DFT results

Q: What does r²SCAN give for an S-containing N vacancy near the interface of a SiO$_2$ layer on Si$_3$N$_4$ (z = 1.1 Å into amorphous SiO$_2$, with z = 0 at interface 1) (remark: one site in one model; the defect moves or rebonds away from this site; its rebonding leaves an atom further out short of a bond; not checked against measurements)?
A: The energy released on binding a free S atom, with the defect in charge state +1 both before and after is 3.24 eV, the energy released on binding a free S atom, with the defect in charge state 0 both before and after is 2.53 eV, the energy released on binding a free S atom, with the defect in charge state -1 both before and after is 2.92 eV, the binding energy of S relative to a free S atom (positive if bound), Fermi level at the VBM of amorphous Si$_3$N$_4$ is 3.24 eV, the E$_{bind}$ of S (isolated-atom reference, positive = stable against loss of the atom), E$_F$ at mid-gap of amorphous Si$_3$N$_4$ is 2.75 eV and the dissociation energy for release of a free S atom, E$_F$ = E$_{CBM}$ of a-Si$_3$N$_4$ is 2.92 eV.

Task: estimate the HSE06 result for a Si dangling bond (backed by two O and one Si) with added S near the interface of SiO2 on Si(001) (model 2) (0.9 Å into the amorphous SiO2 from interface 1) (remark: one site in one model; the defect moves or rebonds away from this site; the site was built around H, so may be tight; a lower structure may be missing; the passivant also bonds to other atoms; not checked against measurements).
Answer: energy released on binding a free S atom, with the defect in charge state +1 both before and after 0.55 eV